Calculated properties

Fe$_{2}$Pd$_{2}$Pt (space group #139) by r2SCAN -> average volume per atom 14 Å³/atom
Er$_{2}$Fe$_{14}$Co$_{3}$ (space group #166) by r2SCAN -> average volume per atom 13 Å³/atom
CaNiIn$_{2}$O$_{5}$ (space group #63) by r2SCAN+U -> average volume per atom 12 Å³/atom
MoF$_{4}$ (space group #15) by r2SCAN+U+rVV10 -> average volume per atom 13 Å³/atom
NbP$_{2}$Se$_{7}$ (space group #55) by r2SCAN+rVV10 -> average volume per atom 26 Å³/atom
Cu$_{5}$AlO$_{3}$S (space group #2) by r2SCAN+rVV10 -> average volume per atom 12 Å³/atom
WMo$_{2}$O$_{7}$ (space group #2) by r2SCAN+rVV10 -> average volume per atom 11 Å³/atom
LaInGa$_{2}$O$_{6}$ (space group #15) by r2SCAN+rVV10 -> average volume per atom 13 Å³/atom
Cs$_{3}$LiGe$_{4}$ (space group #62) by r2SCAN -> average volume per atom 35 Å³/atom
In2Al (space group Immm) by r2SCAN -> average volume per atom 23 Å³/atom
Zr(CO$_{3}$)$_{2}$ (space group #14) by r2SCAN+rVV10 -> average volume per atom 12 Å³/atom
Ba7Lu3Bi5O24 (space group P21/m) by r2SCAN -> average volume per atom 16 Å³/atom